Computed values

formula & space group & functional & remark & result \\
\hline
HfTa$_2$C$_3$ & Immm, #71 & HSE06 hybrid DFT & without LO-TO splitting & top zone-centre optical mode 670 cm-1 \\
Sc$_4$CNO$_2$ & I4/mmm, #139 & MACE-MPA-0 (machine-learned potential) & - & mean atomic volume 11.6 Å3/atom \\
LaCuGe$_3$ & I4mm, #107 & GGA-PBEsol & - & resistivity ρ at 300 K 18.9 μΩ cm \\
calcium metaborate & Cccm, #66 & B3LYP & - & theoretical smallest valence-to-conduction band gap at the same k-point 7.499 eV \\